compound	space group	case	theory	remark	result
Zn2SnSe4	P-42m	-	PBEsol+D3	doubtful: it includes the strain energy of another functional's geometry	energy of formation -0.5 eV/atom
Ba3Pd2Ga2	Immm	(100)-oriented surface, 4.3 Å thick film	DFT-PBEsol	-	work function 2.8 eV